First-principles data

| Formula | Space group | Case | Method | Remark | Result |
|---|---|---|---|---|---|
| Y<sub>2</sub>C<sub>3</sub>N<sub>6</sub> | C2/m, No. 12 | -1% uniaxial deformation along [010] | SevenNet-l3i5 (machine-learned potential) | - | mean atomic volume 13.0 Å^3/atom |
| TlCdCrI6 | P312 | - | rSCAN | - | maximum site-projected spin moment 2.906 μ_B |
| Ca<sub>5</sub>MgTe<sub>5</sub>S | Cm, No. 8 | - | AM05 | doubtful | electron effective mass m* 0.38 mₑ |
| PuAl<sub>2</sub> | Fd-3m, No. 227 | - | MACE-MPA-0 (machine-learned potential) | not the ground state | incompressibility 82 GPa |